First-principles data

rev-vdW-DF2 run on reaction Ru(CH2CHCHCH2)(PhEt)* → Ru(CH2CHCHCH)(PhEt)* + H* on Ru(10-15) precovered with 1.2 PhEt per nm², 1.69 nm² cell, PhEt: ethylbenzene finished: length of the breaking C-H bond in the transition state = 1.48 Å, ν‡ (magnitude of the imaginary frequency, fixed slab) = 868 cm⁻¹, q_ads(TS), net Bader charge = -0.88 e, zero-point energy contribution to the forward activation barrier = -0.11 eV